First-principles data

Formula & Space group & Method & Mean Rh 3d5/2 binding energy with a core hole [eV] & Range of the Rh 3d5/2 binding energies over the sites [eV] \\
\hline
SmRh & Pm-3m, no. 221 & r²SCAN, with a core hole & 306.48 & 0.00 \\